Computed values

## initially bare Mo(100), then modified (added F: 1.3 per nm²), recoil ejection of F from the surface, kick along the outward normal to the F atom, which has 2 F-Mo bonds to the surface and is outermost, 0.79 nm² cell at 0 K
r²SCAN results
mean length of its F-Mo bonds to the surface (before the kick): 2.14 Å
Bader charge of the kicked F (before the kick): -0.70 e
mean Bader charge of the Mo bonded to it (before the kick): 0.26 e